Calculated properties

With LDA, we obtain for InGaO3 (space group No. 161) (-0.8% equibiaxial strain in (11-20)) a strain-induced change in total energy of 1.305 meV per atom and a direction-averaged in-plane stress σip (positive for tension) of -2.441 GPa. With PBEsol, we obtain for CoNi3GeSi3 (space group No. 6) (pressure: 1.5 GPa) a computed VBM–CBM gap of 0.0 eV. Calculations on rock-salt YN with PBEsol yield a B0 of 171 GPa. With PBE, we obtain for Zr6Co6CuZn16 (space group Fm-3m) a mean atomic volume of 15 Å3/atom. Calculations on W5Mo2 (space group Fmmm) with EAM (force field) yield a Hill shear modulus of 148.1 GPa and a Young's modulus (Voigt–Reuss–Hill average) of 381.5 GPa. Calculations on ordered W0.75Mo0.25S3 (space group No. 99) with PET-MAD-S 1.6 (machine-learned potential) (remark: without LO-TO splitting) yield a maximum zone-center phonon frequency (no LO-TO splitting) of 535 1/cm. With PET-OMAD-S+D3(BJ) (machine-learned potential), we obtain for 6H-CdI2 (space group P-3m1) (+3% biaxial strain in the (0001) plane) a strain-induced change in total energy of 8.572 meV per atom and a direction-averaged in-plane stress σip (positive for tension) of 1.395 GPa. With PW91, we obtain for a 2D form of WMo2S4TeSe a computed VBM–CBM gap of 1.7 eV.